HSE06 (CP2K, on a learned potential's structure) predicts that N hopping along Si⁰-Si²⁺-O at a Si(111)/SiO2 interface, model A (entry 8: Si-Si 2.41 Å, Si-O-Si 130°) has a ΔEf referenced to the same atom in the Si crystal of -1.15 eV and an energy difference for the hop (final minus initial) of 4.03 eV. HSE06 + SOC gives silicon contacted by amorphous Ti0.33Si0.67 (sample 4) with Sb in place of Si at site 1 of plane 3 (4 neighboring Si atoms) an E_seg relative to the bulk of -0.602 eV and a change in electron Schottky barrier height of -0.754 eV.